Computed values

Within HSE06, O vacancy near the amorphous HfO2/amorphous InGa3Zn2O8 interface (distance from interface 1 into the amorphous InGa3Zn2O8: 2.5 Å) (remark: one site in one model; shallow levels aren't counted; includes a wider rearrangement of the stack; a lower structure may be missing) is found to have an equilibrium charge state for EF = E_VBM of a-InGa3Zn2O8 of 2 e and a stable charge state at the CBM of amorphous InGa3Zn2O8 of 0.00 e. Within HISS, an O vacancy with added NH near the interface of amorphous Al2O3 on amorphous InGa3Zn2O8 (0.7 Å into the amorphous Al2O3 from interface 1) (remark: one site in one model; shallow levels aren't counted; includes a wider rearrangement of the stack) is found to have an equilibrium charge state for EF = E_VBM of a-InGa3Zn2O8 of 2 e and a stable charge state at the CBM of amorphous InGa3Zn2O8 of 0.00 e.